A surface Mg atom (bonded to 5 O, and to F of the adsorbate; 0.1 Å above the adsorbate-free surface's top heavy atom; one of 4 alike) beside intact adsorbed MoF6 on bare MgO(100) (coverage 0.71 per nm²) was studied in r2SCAN on r2SCAN+rVV10 geometries (remark: a bond of the surface opens), where its Bader atomic charge q(Mg) in the electronic ground state equals 1.68 e and its Bader charge of Mg with the core hole (hole charge included) equals 2.30 e. A pair made of Mg substituting for In and O substituting for P in zincblende InP (F-43m) (charge 0, atom: Mg with 1 O at 2.09 Å and 3 P at 2.57 Å, part of the defect) was studied in DFT-r2SCAN, where its ground-state q_Bader(Mg) equals 1.59 e.